DFT results

compound  space group  functional  volume per atom [Å³/atom]
quaternary Heusler MnCoNiSn  F-43m  DFT-r2SCAN  13.8